Compound; Symmetry; Case; Theory; Remark; Result; lab value
Ca3MgSe4; Pm-3m; -; r²SCAN; -; "hole effective mass (harmonic mean over directions) 0.394 mₑ; frequency of the highest optical mode at Γ in the computed cell 219.6 cm-1; alloy formation enthalpy from the Fm-3m parent compounds MgSe and CaSe 47.79 meV atom⁻¹"; -
rhombohedral AgCaSeI; R-3m; -; LDA; -; CBM effective mass 0.26 mₑ; -
triclinic TiTeSe2S2; P-1; keeping the HfTeSe2S2 lattice; r2SCAN+D3(BJ); -; lowest zone-center optical phonon frequency (negative if imaginary) -84.23 cm-1; -
monoclinic AuGeTe4; C2/m; biaxially strained by -1.2% in the (010) plane; MACE-MPA-0 (machine-learned potential); -; average volume per atom 27.6 A^3/atom; -
greenockite (CdS); -; [0001], [1-100] shear strain component = +1.5%; HSE06; -; calculated minimum vertical band gap 1.981 eV; unstrained CdS (P63mc): band gap = 2.42 eV (bulk)
Ag2SnCl6; R-3; -; PET-MAD-S 1.6 (machine-learned potential); -; formation enthalpy -0.94 eV atom⁻¹; -
LaH2I; P-3m1; +5.4% shear strain between [11-20] and [0001]; r2SCAN+D3(BJ); without LO-TO splitting; ω_max(Γ) 1054 cm-1; -
rhombohedral vanadium zinc carbide (V2Zn2C); R-3m; -; PBEsol; without LO-TO splitting; ω_max(Γ) 747 cm-1; -